Simulation summary

## pristine Al(111), ordered monolayer of the phosphonic acid C4H11O3P (R-PO(OH)2 → RPO3H* + ½ H2, R = butyl)
BEEF-vdW on rev-vdW-DF2 geometries results
remark: not checked against measurements; a thicker slab binds a little more weakly; a small difference, which magnifies errors
reaction energy per added molecule (on going from 3.63 to 4.15 per nm², negative if favourable): -2.8 eV
reaction energy per added molecule (on going from 4.15 to 4.84 per nm², negative if favourable): -1.0 eV

## pristine Ir(111), ordered monolayer of the sulfonic acid C4H10O3S (R-SO3H → RSO3* + ½ H2, R = butyl)
BEEF-vdW on rev-vdW-DF2 geometries results
remark: not checked against measurements; a thicker slab probably binds a little more strongly; a small difference, which magnifies errors
reaction energy per added molecule (on going from 3.93 to 4.49 per nm², negative if favourable): -0.7 eV
reaction energy per added molecule (on going from 4.49 to 5.24 per nm², negative if favourable): 1.4 eV

## bare CoSi2(111), ending in a Si-Co-Si trilayer, ordered monolayer of the phosphonic acid C4H11O3P (R-PO(OH)2 → RPO3H* + ½ H2, R = butyl)
optB88-vdW on rev-vdW-DF2 geometries results
remark: not checked against measurements; a small difference, which magnifies errors; at one density or more, a packing that reacted further is lower, so the layer may not last; at one density or more, a proton has passed between the heads, so the equation gives their average form; at one density or more, includes a rearrangement of the surface
reaction energy per added molecule (on going from 3.28 to 4.10 per nm², negative if favourable): -3.0 eV

## bare Ru(0001), ordered monolayer of the amine C6H7N (R-NH2 → RNH2*, R = phenyl)
optB88-vdW on rev-vdW-DF2 geometries results
remark: not checked against measurements; a small difference, which magnifies errors; at one density or more, not every molecule is bonded to the surface
reaction energy per added molecule (on going from 3.97 to 4.54 per nm², negative if favourable): -0.5 eV

## pristine Pt(111), ordered monolayer of the amine C12H27N (R-NH2 → RNH2*, R = dodecyl)
BEEF-vdW on rev-vdW-DF2 geometries results
remark: not checked against measurements; a small difference, which magnifies errors
reaction energy per added molecule (on going from 3.75 to 4.28 per nm², negative if favourable): 0.2 eV
reaction energy per added molecule (on going from 4.28 to 5.00 per nm², negative if favourable): -0.2 eV

## bare RuAl(110), ordered monolayer of the sulfonic acid C18H38O3S (R-SO3H → RSO3* + ½ H2, R = octadecyl)
r²SCAN+rVV10 on rev-vdW-DF2 geometries results
remark: not checked against measurements; r2SCAN+rVV10's magnetism here may be an artefact; a small difference, which magnifies errors
reaction energy per added molecule (on going from 3.19 to 3.99 per nm², negative if favourable): -3.4 eV

## hydroxyl-covered (0001) plane of α-phase Al₂O₃ with 15.3 × 10¹⁴ bridging OH groups per cm², ordered monolayer of the silanetriol C11H24O3Si (O-H* + R-Si(OH)3 → O-Si(OH)2R* + H2O, R = undec-10-enyl)
r²SCAN+rVV10 on rev-vdW-DF2 geometries results
remark: not checked against measurements; the silanes aren't cross-linked; a small difference, which magnifies errors
reaction energy per added molecule (on going from 3.41 to 5.11 per nm², negative if favourable): -0.1 eV

## bare Au(111), ordered monolayer of the phosphonic acid C11H25O3P (R-PO(OH)2 → RPO3H* + ½ H2, R = undecyl)
rev-vdW-DF2 results
remark: not checked against measurements; without the herringbone reconstruction; a small difference, which magnifies errors
reaction energy per added molecule (on going from 3.43 to 3.92 per nm², negative if favourable): -1.2 eV
reaction energy per added molecule (on going from 3.92 to 4.58 per nm², negative if favourable): -1.6 eV

## bare MgO(100), ordered monolayer of the carboxylic acid C7H6O2 (R-COOH → RCOO* + H*, R = phenyl, H* on a surface anion)
optB88-vdW on rev-vdW-DF2 geometries results
remark: not checked against measurements; a small difference, which magnifies errors
reaction energy per added molecule (on going from 3.25 to 3.79 per nm², negative if favourable): -2.7 eV
reaction energy per added molecule (on going from 3.79 to 4.55 per nm², negative if favourable): -1.8 eV

## HfO₂(1̄11) (monoclinic, clean surface), ordered monolayer of the phosphonic acid C7H9O3P (R-PO(OH)2 → RPO3H* + H*, R = benzyl, H* on a surface anion)
rev-vdW-DF2 results
remark: not checked against measurements; a small difference, which magnifies errors; at one density or more, a proton has passed between the heads, so the equation gives their average form; at one density or more, protons moved, so the layer isn't quite the equation's product
reaction energy per added molecule (on going from 2.29 to 4.58 per nm², negative if favourable): -1.8 eV

## pristine Ni(111), ordered monolayer of the alkyne C14H26 (R-C≡CH → RCC* + ½ H2, R = dodecyl)
rev-vdW-DF2 results
remark: not checked against measurements; a small difference, which magnifies errors
reaction energy per added molecule (on going from 3.85 to 4.81 per nm², negative if favourable): -2.6 eV
reaction energy per added molecule (on going from 4.81 to 5.50 per nm², negative if favourable): -2.6 eV

## bare tetragonal SrTiO3(001), SrO-ended, ordered monolayer of the alcohol C4H10O (R-OH → RO* + H*, R = butyl, H* on a surface anion)
optB88-vdW on rev-vdW-DF2 geometries results
remark: not checked against measurements; a small difference, which magnifies errors
reaction energy per added molecule (on going from 3.30 to 4.95 per nm², negative if favourable): -1.4 eV

## bare rutile TiO₂(110), ordered monolayer of the sulfonic acid C10H5F17O3S (R-SO3H → RSO3* + H*, R = 1H,1H,2H,2H-perfluorodecyl, H* on a surface anion)
rev-vdW-DF2 results
remark: not checked against measurements; sensitive to the slab's thickness; a small difference, which magnifies errors
reaction energy per added molecule (on going from 2.09 to 2.61 per nm², negative if favourable): -2.7 eV
reaction energy per added molecule (on going from 2.61 to 3.49 per nm², negative if favourable): -1.2 eV

## bare rutile SnO₂(110), ordered monolayer of the amine C12H27N (R-NH2 → RNH2*, R = dodecyl)
rev-vdW-DF2 results
remark: not checked against measurements; sensitive to the slab's thickness; a small difference, which magnifies errors; at one density or more, not every molecule is bonded to the surface
reaction energy per added molecule (on going from 3.11 to 4.66 per nm², negative if favourable): -1.3 eV

## pristine Pd(111), ordered monolayer of the carboxylic acid C11H5F17O2 (R-COOH → RCOO* + ½ H2, R = 1H,1H,2H,2H-perfluorodecyl)
BEEF-vdW on rev-vdW-DF2 geometries results
remark: not checked against measurements; r2SCAN+rVV10's magnetism here may be an artefact; a small difference, which magnifies errors
reaction energy per added molecule (on going from 3.05 to 3.81 per nm², negative if favourable): -0.2 eV

## clean TiN(100) surface, ordered monolayer of the alkyne C12H5F17 (R-C≡CH → RCC* + ½ H2, R = 1H,1H,2H,2H-perfluorodecyl)
rev-vdW-DF2 results
remark: not checked against measurements; a small difference, which magnifies errors
reaction energy per added molecule (on going from 2.80 to 3.20 per nm², negative if favourable): -0.7 eV
reaction energy per added molecule (on going from 3.20 to 3.74 per nm², negative if favourable): -0.9 eV